{"compound": "V4Cr5", "space_group": "I4/mmm", "system": "(110) surface, 12.2 Å film", "method": "DFT (LDA)", "electronic DOS in a window of about ±0.2 eV centered on the Fermi energy [states/eV per atom]": 0.920}